Computed values

[r2SCAN with semicore states] amorphous InGaZnO4 with a low mass density of 5.24 g cm⁻³, O atom (bonded to 1 Ga and 2 Zn at 1.77 to 1.95 Å), defect-free, quenched sample 7 (remark: such values missed their lab check; a learned potential made the glass): ¹⁷O quadrupole coupling C_Q (eQV_zz/h) = 4.67 MHz